{"compound": "NbCu3Se3S", "space_group": "R3m, no. 160", "method": "r2SCAN", "position of the strongest infrared absorption band [cm^-1]": 322, "integrated molar absorption coefficient of the strongest IR band [km/mol]": 148, "ΣI_IR [km/mol]": 313, "largest ωLO among the polar modes [cm^-1]": 423}
{"compound": "Cu2Ca3O4Cl2", "space_group": "I4/mmm, no. 139", "method": "r²SCAN and HSE06", "position of the strongest infrared absorption band [cm^-1]": 615, "integrated molar absorption coefficient of the strongest IR band [km/mol]": 2164, "ΣI_IR [km/mol]": 5562, "largest ωLO among the polar modes [cm^-1]": 690}
{"compound": "WMgYNaO6", "space_group": "P21, no. 4", "method": "r2SCAN", "position of the strongest infrared absorption band [cm^-1]": 356, "integrated molar absorption coefficient of the strongest IR band [km/mol]": 839, "ΣI_IR [km/mol]": 8889, "largest ωLO among the polar modes [cm^-1]": 893}
{"compound": "O3-type CoNaO2", "method": "r²SCAN+U", "position of the strongest infrared absorption band [cm^-1]": 555, "integrated molar absorption coefficient of the strongest IR band [km/mol]": 1289, "ΣI_IR [km/mol]": 1591, "largest ωLO among the polar modes [cm^-1]": 680}
{"compound": "VBiBaO5", "space_group": "P-1, no. 2", "method": "r2SCAN", "position of the strongest infrared absorption band [cm^-1]": 724, "integrated molar absorption coefficient of the strongest IR band [km/mol]": 1953, "ΣI_IR [km/mol]": 7123, "largest ωLO among the polar modes [cm^-1]": 912}
{"compound": "KNpS2O8", "space_group": "P-1, no. 2", "method": "r²SCAN and HSE06", "position of the strongest infrared absorption band [cm^-1]": 1146, "integrated molar absorption coefficient of the strongest IR band [km/mol]": 2043, "ΣI_IR [km/mol]": 7728, "largest ωLO among the polar modes [cm^-1]": 1256}
{"compound": "CuBiO2", "space_group": "P21/m, no. 11", "method": "r²SCAN+rVV10 and r²SCAN", "position of the strongest infrared absorption band [cm^-1]": 232, "integrated molar absorption coefficient of the strongest IR band [km/mol]": 626, "ΣI_IR [km/mol]": 2527, "largest ωLO among the polar modes [cm^-1]": 689}
{"compound": "CdMgTe2", "space_group": "Amm2, no. 38", "method": "r²SCAN+rVV10 and r²SCAN", "position of the strongest infrared absorption band [cm^-1]": 229, "integrated molar absorption coefficient of the strongest IR band [km/mol]": 122, "ΣI_IR [km/mol]": 615, "largest ωLO among the polar modes [cm^-1]": 278}